First-principles data

At the r²SCAN+rVV10 level, triclinic C9H6O2 (P-1) shows a formation energy of -0.1 eV per atom.
According to r2SCAN meta-GGA, hexagonal Au2Ge3 (P63/mmc) has a lightness in the CIE L*a*b* color space of 89, a CIELAB a* of 0.00, a b* of 3 and a metric chroma C*ab of 3.
According to r2SCAN meta-GGA, rhombohedral PbCd2NpO6 (R3) has an effective mass of electrons of 6.20 m0.
According to r2SCAN meta-GGA, rhombohedral Sc4Ni2CuAg (R-3m) has an intraband plasma frequency of 5.20 eV, an rms electron group velocity at EF of 4.96 ×10⁵ m/s, a bulk resistivity × electron mean free path of 9.39 ×10⁻¹⁶ Ω m², a lowest Drude plasma frequency of 5.17 eV, a maximum plasma energy ħω_p of 5.25 eV and a best-axis ρλ of 9.35 ×10⁻¹⁶ Ω m².
At the r2SCAN meta-GGA level, rhombohedral MgPtSc2O6 (R-3) shows an E_coh with spin-orbit coupling of 5.84 eV per atom.
According to r²SCAN+SOC, monoclinic Ba3GeSe4 (Pm) has a spin-orbit-induced spin splitting in the valence band of 7 meV, a k-linear spin-splitting coefficient of the valence band of 0.16 eV Å and a conduction-band spin splitting Δc of 83 meV.
According to r2SCAN meta-GGA, LiP7 (I41/acd) has a G of 14.1 GPa, a modulus of elasticity in tension of 34.8 GPa, a Poisson's ratio of 0.24, a crystallographic density Dx of 2.17 g/cm^3, a modulus of hydrostatic compression of 21.5 GPa and a universal anisotropy index (5G_V/GR + KV/KR − 6) of 0.96.
At the r²SCAN+U level, tetragonal AcPaMo2O8 (I-4) shows a volume of 13 Å³ per atom.